{"formula": "Si diffusion step along Si⁰–Si³⁺–O in SiO2/Si(110) interface model A (entry 8, d(Si–Si) = 2.34 Å, ∠Si–O–Si = 134°)", "xc": "HSE06 (VASP, on relaxed structures)", "formation energy relative to the atom in crystalline Si [eV]": 4.12, "energy change in the hop [eV]": -0.682}